1. BiSe4V (Pnna, no. 52): PBEsol density of states within about 0.4 eV of the Fermi level 0.556 states/eV per atom, spin polarisation near the Fermi level 13.02 %, largest spin moment on one atom 0.273 μB
2. GeScTe4 (Cmc21, no. 36), under 3 GPa: v2-sregTM density of states within about 0.4 eV of the Fermi level 0.394 states/eV per atom
3. PuRu2 (P63/mmc, no. 194): LDA density of states within about 0.4 eV of the Fermi level 2.182 states/eV per atom, spin polarisation near the Fermi level 55.29 %, largest spin moment on one atom 4.303 μB
4. In3Rh (P42/mnm, no. 136): HSE06 density of states within about 0.4 eV of the Fermi level 0.213 states/eV per atom
5. Al6AsS4 (Cmcm, no. 63): PBEsol density of states within about 0.4 eV of the Fermi level 0.236 states/eV per atom
6. MoN2Zr (P-6, no. 174): PBEsol density of states within about 0.4 eV of the Fermi level 0.201 states/eV per atom
7. FeB-type HfSi: optB88-vdW density of states within about 0.4 eV of the Fermi level 0.266 states/eV per atom
8. CoSiV (Pnma, no. 62): r2SCAN-L density of states within about 0.4 eV of the Fermi level 0.708 states/eV per atom
9. Se10W4Zr (P-3m1, no. 164): GFN1-xTB (tight binding) density of states within about 0.4 eV of the Fermi level 0.510 states/eV per atom
10. Hf3Pb3C4Ge2 (Pmm2): PBEsol density of states within about 0.4 eV of the Fermi level 0.434 states/eV per atom
11. AuIn3N4Sr4 (I4mm, no. 107), +1.5% biaxial strain in (001), no Poisson relaxation: r2SCAN density of states within about 0.4 eV of the Fermi level 0.347 states/eV per atom, energy relative to the unstrained cell 3.583 meV/atom, mean in-plane stress, positive in tension 2.028 GPa
12. FePt5 (Cmmm), spins ferromagnetic: r2SCAN density of states within about 0.4 eV of the Fermi level 0.764 states/eV per atom, spin polarisation near the Fermi level -16.74 %, largest spin moment on one atom 3.489 μB